Benchmark for A15 Ti3Au

Band gap
- lab: 0 eV (A15, a metal, no gap)
- calculated, vdW-DF2: 0.00 eV
- calculated, MS-PBEl: 0.00 eV
- calculated, LDA: 0.00 eV
- calculated, N12: 0.00 eV
- calculated, HSE: 0.00 eV
- calculated, HISS+SOC: 0.00 eV
- calculated, MS2: 0.00 eV
- calculated, LDA (VWN): 0.00 eV
- calculated, r2SCAN+rVV10: 0.00 eV
- calculated, vdW-DF-C09: 0.00 eV
- calculated, GGA-PBEsol: 0.00 eV
- calculated, r2SCAN+SOC: 0.00 eV
- calculated, r²SCAN: 0.00 eV
- calculated, PBEsol+DMFT: 0.00 eV